We ran WC on In substituting for Nb in NbRh (P4/mmm) (25% In) and found that its DOS within ~0.4 eV of EF is 0.815 states/eV per atom.

We ran PBEsol on Ni9PdCo3Fe3 (Pm, no. 6) and found that its DOS within ~0.4 eV of EF is 1.063 states/eV per atom, its spin polarization ratio near the Fermi energy is -56.15 % and its largest on-site spin moment is 2.779 Bohr magnetons.